Within vdW-DF2, CuSiAsS (space group R3m, No. 160) is found to have a volume of 21.6 Å³ per atom. Within GGA-PBEsol, Cr3FeCo4 (space group I4/mmm, No. 139) (remark: doubtful) is found to have a volume of 10.4 Å³ per atom.